monoclinic Al5 In1 Sb6 in Pm, No. 6, neutral antimony monovacancy (V_Sb) (site 5 of 6), 24-atom cell, from the pure elements | DFT-PBEsol | formation energy E_f: 3.22 eV
rhombohedral Au1 Bi4 Pd2 in R-3m, No. 166, neutral palladium monovacancy (V_Pd), 28-atom cell, from the pure elements | rev-vdW-DF2 (remark: doubtful: it includes the strain energy of another functional's geometry) | formation energy E_f: 0.68 eV
In2GaAlP4 in Pc, neutral P vacancy (next to 1 Al, 2 Ga and 1 In), 32-atom cell, from the pure elements | DFT-r2SCAN | formation energy E_f: 3.49 eV
Zr6AuAg in I4/mmm, neutral Au vacancy, 32-atom cell, from the pure elements | PET-OMAD-S (machine-learned potential) | formation energy E_f: 2.29 eV
Zr6AgIn in Pm-3, neutral In vacancy, 32-atom cell, from the pure elements | DFT-PBEsol | formation energy E_f: 3.89 eV
CuAlSe2 in P42/m, neutral Al vacancy, 32-atom cell, from the pure elements | DFT-PBEsol (remark: doubtful: the cell, or its vacuum, may be too small for this result) | formation energy E_f: 2.35 eV
hexagonal Al1 Ir1 Ta1 in P-62m, No. 189, neutral tantalum antisite on the aluminum site (Ta_Al), 27-atom cell, from the pure elements | DFT-HSE06 (remark: doubtful: it includes the strain energy of another functional's geometry) | formation energy E_f: 1.75 eV
hexagonal ordered Hf0.5Ti0.5N in P63/mmc, No. 194, neutral hafnium antisite on the titanium site (Hf_Ti), 32-atom cell, from the pure elements | rev-vdW-DF2 (remark: doubtful: it includes the strain energy of another functional's geometry) | formation energy E_f: -0.20 eV